Computed values

PBEsol ΔSCF on r2SCAN+rVV10 geometries run on clean β-Ga2O3(010) surface, surface O atom (bonded to 2 Ga, and to Al of the adsorbate; 0.4 Å above the adsorbate-free surface's top heavy atom) beside reacted AlCl3 (split into AlCl2 (on Ga and O) and Cl (on Ga)), adsorption density 0.73 nm⁻² (remark: its lab check passed, but had no case like this; the surface is metastable, as it has a lower form; other products may be lower) finished: O 1s core ionization energy (relative to the vacuum level of the surface with no adsorbate, calibrated using one experimental peak) = 537.90 eV, O 1s binding energy shift relative to the substrate peak = 1.48 eV
r2SCAN on r2SCAN+rVV10 geometries run on a-SiBCN (8 at.% H, Si28B24N54C8H10 supercell), reaction Si-N + CH3OH → Si-OCH3 + H-N of one molecule with one Si-N bond, at one 1.77 Å bond picked for a low transition state, with the attacked Si bonded to 3 N and 1 C, and the leaving N to 1 H, 1 B and 1 Si at angles of 108° and 146° to the bond (remark: the same calculation in r2SCAN+rVV10 missed its lab check on reaction energies; the glass is a bond-switching model; other bonds change too; this glass's gap and easiest reactions may be those of defects) finished: overall reaction energy from the free gas molecule and guest-free glass to the product (negative if downhill) = -1.25 eV